Calculated properties

[HSE06] Ge on Si's site near the interface of HfO2/SiO2 on Si(001), 1.2 Å into the amorphous SiO2 from interface 2, the first interface of SiO2 with HfO2, at a site bonded to 4 O (remark: one site in one model; one charge is only metastable; includes a wider rearrangement of the stack; this method missed its lab check): E_t − E_v (0/-1), Si = 1.46 eV, E_C − E_t (0/-1, Si) = -0.33 eV, (0/-1) charge transition level above the a-SiO₂ VBM = 5.05 eV, conduction band minimum of amorphous SiO₂ minus the (0/-1) charge transition level = 2.42 eV, (0/-1) charge transition level above the a-HfO₂ VBM = 4.65 eV, conduction band minimum of amorphous HfO₂ minus the (0/-1) charge transition level = 0.90 eV